First-principles data

crystal; case; theory; remark; Hf 4f7/2 CLS relative to the substrate component [eV]
hydroxyl-covered monoclinic HfO₂(-111) with OH densities of 2.3 nm⁻² (terminal) and 2.3 nm⁻² (bridging); "surface Hf atom (bonded to 6 O, and to O of the adsorbate; 1.8 Å below the adsorbate-free surface's top heavy atom; one of 2 alike) beside the adsorbed product of the step OH* + MeSO3H → O3SMe* + H2O, θ = 0.76 nm⁻²"; HSE06 ΔSCF on r2SCAN+rVV10 geometries; "its lab check passed, but had no case like this; the product may have lower forms; less sure for a transition metal in a compound"; 0.15